First-principles data

crystal, space group, functional, computed electronic band gap [eV]
SrLaCuFeO5, Cc, r2SCAN+U, 0.70
orthorhombic BiF3, -, HSE06 hybrid DFT, 6.78